Within r²SCAN on r²SCAN+rVV10 geometries, the reaction Ga-O + CH3OH → Ga-OCH3 + H-O of one molecule with one Ga-O bond in amorphous phase of InGaZnO₄ (typical Ga–O bond 1.86 Å, attacked Ga with 5 O, leaving O bonded to 2 Ga, 1 In and 1 Zn, angles to the bond 91°, 100° and 158°) (remark: barely checked against measurements; a learned potential made the glass; other bonds change too; probably about 0.2 eV too low, to judge by coupled cluster on molecules; the search is unsure in glasses with a metal; the attacked bond doesn't fully break; includes a lasting rearrangement of the glass) is found to have a ΔE‡ (relative to the separated gas molecule and glass) of 3.27 eV.

Sr on Ga's site in GaAl3P4 [P-43m] (an ordered alloy) was studied in r²SCAN with HSE06 band edges (remark: this method missed its lab check), where its max. stable charge state q equals 1 e and its lowest stable net charge equals -1 e.

An O atom (neighbours Ga at 1.88 Å (which has 4 O), In at 2.09 Å (5 O), In at 2.13 Å (5 O); 2.59 Å from the defect) at an O vacancy (charge +2; the missing O was bonded to 4 In; nearest metals In at 2.1 Å, In at 2.2 Å, In at 2.4 Å, In at 2.7 Å and In at 3.2 Å) in amorphous In-Ga-O with In:Ga = 2:1 was studied in LAK ΔSCF on r²SCAN geometries (remark: not checked against measurements; a learned potential made the glass; without the cell's charged background, about 0.2 eV higher per unit of positive charge), where its ΔE_B(O 1s) with respect to the pristine-film O average equals 0.37 eV.

the reaction Cu(hfac)(cod)(g) + 13/2 H2O2(g) → Cu(s) + cyclo[CH2CHCHCH2CHCHCHCH](g) + 5 CO2(g) + 5 H2O(g) + 6 HF(g) (cod: 1,5-cyclooctadiene, hfac: hexafluoroacetylacetonate) was studied in rev-vdW-DF2 (remark: this method missed its lab check, putting depositions too far uphill), where its reaction energy (electronic) equals -20.94 eV, its Gibbs reaction energy at 200 °C, all gases at 1 bar each equals -27.91 eV, its Gibbs reaction energy at 300 °C, all gases at 1 bar each equals -29.26 eV and its Gibbs reaction energy at 400 °C, all gases at 1 bar each equals -30.60 eV.